{"formula": "triclinic YOsO4", "sg": "P-1", "xc": "DFT-HSE06", "volume [Å³/atom]": 12}
{"formula": "CrSi2O5", "sg": "C2/m", "xc": "r²SCAN+U", "shear modulus [GPa]": 36, "Young's modulus [GPa]": 95}
{"formula": "tetragonal Cs5AuSn4", "sg": "I-4", "xc": "DFT-r2SCAN", "formation energy [eV/atom]": -0.4}
{"formula": "MoMn3Si2C2", "sg": "P3m1", "xc": "DFT-r2SCAN", "formation energy [eV/atom]": -0.1}